## amorphous Ga-Zn mixed oxide with a molar Ga-to-Zn ratio of 5:1, O atom (neighbours Ga at 1.91 Å (which has 5 O), Ga at 1.92 Å (5 O), Zn at 2.02 Å (5 O); 2.94 Å from the defect) at an O vacancy (charge 0; the missing O was bonded to 2 Ga and 2 Zn; nearest metals Ga at 1.5 Å, Ga at 1.7 Å, Zn at 2.5 Å, Zn at 2.6 Å and Ga at 3.3 Å)
LAK with a full core hole on r2SCAN geometries results
remark: such values missed their lab check; a learned potential made the glass
E_onset(with defect) − E_onset(without defect) for the same atom's O K-edge absorption: -0.54 eV
shift in the center of gravity of the O K-edge absorption relative to the same atom without the defect: 0.11 eV

## F on O's site in amorphous InGaZnO4 of low density (5.24 g/cm³), at an O site originally bonded to Ga at 1.82 Å, Zn at 1.90 Å, In at 2.11 Å
r²SCAN results
remark: a learned potential made the glass; not checked against measurements; one site in one model
Fermi level, counted upwards from the conduction band minimum, at which the ion takes two electrons and parts into a neutral O vacancy and a distant ion (charge +1): 0.48 eV

## thermal ALD of Ru on Ru(101̄1) from alternating pulses of (η5-C5H5)Ru(CO)2(C2H5) and H₂O, doses: 10 Pa for 2 s then 100 Pa for 10 s, with 5 s purges
a mean-field microkinetic model on RPBE//rev-vdW-DF2 (worse than guessing on published processes) results
remark: this model missed its lab check; the model has no sink for the precursor's carbon, so any that stays limits growth; self-limited growth
net Ru deposition per ALD cycle at 400 °C: 0.42 atoms/nm²

## Cl:Si₀.₅Ge₀.₅(100)-(2×1) with both atoms of every dimer singly Cl-terminated, surface Cl atom (bonded to Si of the adsorbate; 3.6 Å above the adsorbate-free surface's top heavy atom) beside reacted Si2H6 (split into ClH3Si (with Cl from the slab, with no bond to the surface) and SiH3 (on Ge)), coverage 0.82 per nm²
r2SCAN+rVV10 results
remark: one random arrangement of the alloy; other products may be lower
substrate–adsorbate bond distance d(Cl–Si): 2.06 angstrom

## amorphous In-Zn mixed oxide with a molar In-to-Zn ratio of 1:3, Zn atom (bonded to 4 O; 2.59 Å from the defect) at interstitial H (charge -1; as H on metal; nearest metals Zn at 1.6 Å, Zn at 1.7 Å, Zn at 2.0 Å, Zn at 2.6 Å and Zn at 3.4 Å)
LAK on r2SCAN geometries results
remark: such values missed their lab check; a learned potential made the glass; usually not the lowest form at this charge
C_Q(⁶⁷Zn): -20.3 MHz

## aqueous reaction in which HCl breaks the Sn-O bond of the Sn(OH)₃-OSn(OH)₂CH₃ cluster (a model for a tin-oxo metal oxide resist), 3 further explicit waters, etchant at 1 mol/L, its parts already together, a path on which the metal first binds the new group
ωB97M-V/SMD//B3LYP-D4 results
remark: this method missed its lab check; includes the metal's uptake of water; the metal may hold too few waters; forms with a further bridge, which can be much lower, were left out
electronic complexation energy (reactant complex minus separated reactants): -151.8 kJ mol⁻¹

## a-InGaZnO (In:Ga:Zn = 1:1:2), O atom (bonded to 1 Ga and 3 Zn; 2.99 Å from the defect) at an O vacancy holding two H (charge +2; as one H on metal and a hydroxyl; the missing O was bonded to 2 In and 2 Zn; nearest metals Zn at 1.9 Å, In at 2.2 Å, In at 2.5 Å, Zn at 2.6 Å and Ga at 3.3 Å)
r²SCAN results
remark: not checked against measurements; a learned potential made the glass; without the cell's charged background, about 0.2 eV higher per unit of positive charge; with the core hole its sign may differ
initial-state O 1s core-level binding energy shift relative to the O average in the defect-free film: 0.58 eV
initial-state chemical shift of the O 1s XPS binding energy from the same atom's defect-free value: 0.04 eV

## a-InGaZnO (In:Ga:Zn = 2:1:3), Zn atom (bonded to 4 O; 3.97 Å from the defect) at an O vacancy (charge +2; the missing O was bonded to 1 Ga and 3 Zn; nearest metals Zn at 2.2 Å, Ga at 2.2 Å, Zn at 2.2 Å, Zn at 2.6 Å and Ga at 3.2 Å)
HSE06 on r2SCAN geometries results
remark: such values missed their lab check; a learned potential made the glass; includes a lasting rearrangement of the glass
C_Q(⁶⁷Zn): 23.7 MHz

## amorphous In-Zn mixed oxide with a molar In-to-Zn ratio of 1:5, Zn atom (neighbours O at 1.95, 1.96, 2.05, 2.12 and 2.45 Å; nearest metal Zn at 2.87 Å; 5.66 Å from the defect) at an O vacancy holding one H (charge 0; as H on metal; the missing O was bonded to 3 In; nearest metals In at 2.1 Å, In at 2.2 Å, In at 2.8 Å, In at 3.5 Å and Zn at 3.6 Å)
r²SCAN results
remark: a learned potential made the glass; it may ionize in a larger cell; this form is never the stable one in HSE06
local s spin magnetization inside the PAW sphere: 0.002 electrons
p-electron spin moment of the atom within its PAW sphere: 0.002 electrons
d component of the site-projected spin magnetisation (PAW sphere): 0.002 electrons

## ZrSi₂ in Cmcm, orthorhombic, freestanding 3.22-nm-thick (010)-oriented thin film, 21 atomic layers, both faces Si-terminated and cut 2.14 Å above the next Zr layer, 300 K, current along [100]
PBEsol on rescaled r2SCAN geometries results
remark: not checked against measurements
G_ball/W: 14.5 G₀/nm
ballistic conductance per unit cross-sectional area: 0.352 ×10¹⁵ S/m²
Sharvin conductance per unit area relative to the bulk value: 1.04
conductivity relative to bulk at the same constant relaxation time: 0.836

## β-Ga₂O₃ in C2/m, monoclinic, Br_O defect, on the O site with 3 Ga neighbours at a mean 1.91 Å, net spin 1 μB at charge +2 and 0 μB at charge +1
HSE06 results
remark: one charge is never the lowest (negative U); from an extrapolated curve; such values missed their lab check
Franck–Condon shift d_FC in charge state +2, from the geometry of charge state +1: 0.94 eV
Huang–Rhys S of the final charge state +2 after a vertical transition at the geometry of charge state +1: 29

## third intermediate in the aqueous cleavage of the Si-O bond of Si(OH)2-O in the ring Si(OH)2O(SiH2O)3 (a cluster model of SiO2) by HF, 3 further explicit waters, etchant at 1 mol/L, associative path; at this point: adduct
ωB97M-V/SMD//B3LYP-D4 results
Wiberg bond index (WBI) for the Si-O bond to the departing group: 0.34
IAO-derived charge of the silicon center: 1.93 e
leaving O atom charge (IAO): -0.86 e
WBI(Si–F, new bond): 0.54

## the reaction SiClN(C(CH3)(NCH3))(CH3)* → SiN(C(CH3)(NCH3))(CH3)* + Cl* on Sc/Si-terminated ScSi(010) (axes c < a < b)
optB88-vdW//rev-vdW-DF2 results
remark: not checked against measurements
energy of reaction with all species adsorbed separately: -1.12 eV

## GaP, Os_Ga defect, charge 0, spin 1/2, about C3v symmetry, nucleus: Ga with 4 P at 2.36 to 2.37 Å, 3.93 Å from the atom with the most spin, mean of 3 alike
r2SCAN on HSE06 geometries results
spin-up minus spin-down electron count in the atom's Voronoi cell: 0.037 electrons

## TaSi2 in P6222, free-standing 0.59 nm diameter [2-1-10] nanowire, 9 atoms per repeat, as Ta3Si6
PBEsol + non-self-consistent spin-orbit coupling on rescaled r2SCAN geometries results
remark: partly reconstructed from the ideal cut
g(E_F), electronic density of states per atom at the Fermi level: 0.163 states/(eV atom)

## single B_ad on clean NiSi(010) (standard Pnma setting, b shorter than a and c)
r2SCAN+rVV10 results
remark: the thin slab distorts; the surface is metastable, as it has a lower form
shortest adatom–Ni bond length at the saddle point of the hop with the lowest activation energy: 1.89 angstrom
elevation above the unadsorbed surface's outermost atom at the activated state of the easiest hop: 0.17 angstrom
Bader charge in the transition state (TS) of the easiest hop: -0.88 e
magnitude of the adatom's Hirshfeld spin moment at the transition state of the lowest-barrier hop: 0.00 μ_B